Calculated properties

F1 O7 Sn4 (space group Imm2), (103) surface by DFT-r2SCAN -> surface energy 0.77 J/m2
Ga1 Ge2 Li3 (space group Cmcm), wavelength: 633, thickness: 10 by r²SCAN, from the optical spectrum -> plasma frequency of the conduction electrons 5.97 eV
half-Heusler LuNiBi (space group F-43m) by DFT-HSE06 -> theoretical direct band gap 0.74 eV
Sb2Se2S (space group Pnma), (101) surface by r²SCAN+rVV10 -> surface energy 0.25 J/m2